Simulation summary

NaSi (space group No. 15); DFT (r2SCAN); ε∞: 7.70; ionic permittivity: 6.62; refractive index n: 2.77; refractive index anisotropy (Δn): 0.101; reflectivity below the band gap: 0.221; clamped-ion polarisability: 7.81 Å³ per formula unit
AlGaMgTe2Se2 (space group No. 1); r2SCAN and r2SCAN+rVV10; ε∞: 6.33; ionic permittivity: 2.64; refractive index n: 2.52; refractive index anisotropy (Δn): 0.097; reflectivity below the band gap: 0.186; clamped-ion polarisability: 30.5 Å³ per formula unit
CaSeO4 (space group I41/a), at 300 K; DFT (r2SCAN); lattice thermal conductivity κL in the a direction: 4.6 W/m·K; κL,b: 4.6 W/m·K; κ_lat (c axis): 3.4 W/m·K
Mg2PO4Cl (space group No. 33); DFT (r2SCAN) (remark: signs depend on the cell's orientation); second harmonic generation (SHG) coefficient d32: 0.25 pm/V; second harmonic generation (SHG) coefficient d31: -0.16 pm/V; second harmonic generation (SHG) coefficient d33: -0.02 pm/V